Simulation summary

According to HSE06 on r²SCAN geometries, an O atom (bonded to 2 In and 1 Ga; 2.85 Å from the defect) at an O vacancy holding one H (charge -1; as H on metal; the missing O was bonded to 2 In and 1 Ga; nearest metals In at 1.9 Å, In at 1.9 Å, Ga at 1.9 Å, In at 3.3 Å and Ga at 3.5 Å) in amorphous In-Ga oxide (In:Ga = 1:2) (remark: such values missed their lab check; a learned potential made the glass; metals trap two of the electrons, and in HSE06 such forms are almost never as stable as charge +1) has a ¹⁷O quadrupole coupling constant (C_Q) of 6.18 MHz.